First-principles data

Crystal; Symmetry; Theory; ΔEf [eV/atom]
tetragonal SrGa₂Bi; P4/mmm; r2SCAN; -0.31